Calculated properties

orthorhombic aluminum antimonate (AlSbO₄) (No. 63)
functional: GGA-PBEsol
volume per atom: 11.5 Å3/atom

CdBiP (I212121)
functional: GGA-PBEsol
volume per atom: 26.4 Å3/atom

Ba3Sr3O2S4 (Cm)
functional: r2SCAN+D3(BJ)
E_f: -2.57 eV per atom

TaCoSi (F-43m)
functional: HSE
length of lattice vector a: 5.573 Å
density: 10.29 g/cm³
average nearest-neighbor distance: 2.413 Å
mean nearest-neighbour (NN) distance of tantalum for a coordination number of 4: 2.413 Å

Heusler Co2MnGa (Fm-3m), +1% biaxial strain in the (111) plane
functional: N12
volume per atom: 11.4 Å3/atom

orthorhombic Ca₂Cu₃ (No. 71)
functional: PET-OMat-S (machine-learned potential)
Voigt–Reuss–Hill shear modulus: 23.77 GPa
modulus of elasticity (Hill average): 61.75 GPa
Poisson's ratio (Voigt–Reuss–Hill average): 0.299
polycrystalline longitudinal elastic wave velocity v_l: 4.308 km/s
transverse elastic wave velocity in the polycrystal: 2.307 km/s
θ_D^el: 281.9 K

monoclinic tetraarsenic pentasulfide (As₄S₅) (No. 4)
functional: vdW-DF-C09
average electron effective mass: 0.80 m0

cubic AuLiMgZr (No. 216)
functional: evGW0@PBEsol
calculated smallest valence-to-conduction band gap at the same k-point: 0.708 eV

Sc2PtGa3 (P3m1)
functional: OFR2
E_f: -0.84 eV per atom

cubic calcium hydride (CaH₂) (No. 225)
functional: PET-OMAD-S (machine-learned potential)
Voigt–Reuss–Hill shear modulus: 32.98 GPa
modulus of elasticity (Hill average): 79.88 GPa
C11: 92.04 GPa
C12: 23.09 GPa
C44: 32.02 GPa
frequency of the highest optical mode at Γ in the computed cell: 1061 1/cm

orthorhombic AgLaPd₂Pt₂ (No. 44), same cell size and shape as SrPd₂Pt₂Ag
functional: MS-B86bl
electronic DOS in a window of about ±0.2 eV centered on the Fermi energy: 0.740 states/eV per atom

monoclinic InLi₃Na₂O₄ (No. 5)
functional: r2SCAN+D3(BJ)-ATM
remark: doubtful: it includes the strain energy of another functional's geometry
Li₅InO₄–Na₅InO₄ mixing energy (C2/m endmembers as reference): 30.08 meV per atom